- Zr2RuZn (space group P4/mmm), (110) surface, 11.5 Å film: DFT-LDA (remark: doubtful: it includes the strain energy of another functional's geometry) surface formation energy 1.91 J m-2
- Pt7Ag5 (space group C2/m), (001) surface, 20.6 Å film: DFT (r2SCAN) surface formation energy 1.37 J m-2
- ZrTa₅Mo₆ (001) (space group Immm, #71), 20.4 Å slab: PET-OMat-S (machine-learned potential) surface formation energy 2.62 J m-2
- Pd₅Ag₃ (110) (space group Fmmm, #69), 9.1 Å slab: PET-MAD-S 1.6 (machine-learned potential) surface formation energy 1.26 J m-2
- Ti6N2O (space group P-31m), (10-10) surface, 17.8 Å film: HISS (remark: doubtful: it includes the strain energy of another functional's geometry) surface formation energy 2.95 J m-2
- FeSO₄ (ferrous sulfate) (space group Pmn2₁, #31), (100) surface, 11.9 Å slab: DFT (PBEsol) (remark: not the ground state) surface formation energy 0.39 J m-2
- LaIr2B2C (space group I4/mmm), (100) surface, 9.6 Å film: DFT (r2SCAN) surface formation energy 2.09 J m-2
- RbSiH3 (space group P21/m), (100) surface, 13.8 Å film: hybrid DFT (HSE06) surface formation energy 0.14 J m-2
- LaIrRhSnP (100) (space group P4/nmm, #129), 8.2 Å slab: r2SCAN+SOC surface formation energy 1.03 J m-2
- Co₂PtNi₃ (010) (space group Amm2, #38), 5.1 Å slab: DFT (r2SCAN) (remark: doubtful: the cells may differ in a second way, such as a distortion that only some of them made, so their differences needn't come from the stated change) surface formation energy 2.25 J m-2
- Ca₆SeTe₅ (010) (space group C2/m, #12), 13.2 Å slab: hybrid DFT (HSE06) surface formation energy 0.61 J m-2
- HfPd₄Zn₅ (101) (space group P4/mmm, #123), 9.1 Å slab: DFT (r2SCAN) surface formation energy 1.69 J m-2
- Cu₂ZrSSeTe (001) (space group C2/m, #12), 14.0 Å slab: PET-OMAD-S+D3(BJ) (machine-learned potential) surface formation energy 0.81 J m-2
- CsRu₂As₂ (101) (space group I4/mmm, #139), 11.6 Å slab: SevenNet-l3i5 (machine-learned potential) surface formation energy 0.85 J m-2
- Rh₂AgZn₃ (010) (space group Cmmm, #65), 6.3 Å slab: DFT (r2SCAN) surface formation energy 1.72 J m-2
- KPrO2 (space group R-3m), (11-20) surface, 3.6 Å film: PBEsol+SOC surface formation energy 0.70 J m-2